A neutral N interstitial in PdCu3 [P63/mmc] (24-atom cell) was studied in r2SCAN, where its greatest distance moved by any host atom equals 0.116 Å.
Within r2SCAN, a S atom occupying a F lattice site in LaInF6 [Fm-3m] (1 out of 24) is found to have an energy of substitution of 4.9 eV.
Within PBEsol, Mg2Sc3Ni3 [P6_3/mcm] is found to have a density of electronic states g(E) within roughly 0.4 eV on either side of the Fermi level of 0.798 states/eV per atom.
Within r2SCAN+rVV10+SOC, a neutral Ta-on-Nb antisite (site 1 of 2) in Ta2Nb2TiC5 [R3m] (40-atom cell) is found to have a density of electronic states g(E) within roughly 0.4 eV on either side of the Fermi level of 0.313 states/eV per atom.